DFT results

formula, system, functional, density of states N(E) averaged over approximately E_F ± 0.2 eV [states/eV per atom], strain energy E_s [meV/atom], average in-plane stress (tensile positive) [N/m]
Nb1 S4 W1, "isolated sheet, +2% in-plane biaxial strain", DFT-PBEsol, 0.415, 11.44, 3.035